compound, space group, functional, specific surface energy [J m-2]
(01-12)-oriented Be12CON6 surface, R-3, DFT (r2SCAN), 1.0